DFT results

aqueous [BiCl2(OH)(H2O)2], distorted square pyramidal, singlet by ωB97M-V/SMD//B3LYP-D4 with no outer waters → lowest Wiberg bond order from Bi to Cl 0.59, highest Wiberg bond order from Bi to Cl 0.61, Wiberg bond order from Bi to hydroxide 0.69, Wiberg bond order from Bi to water 0.16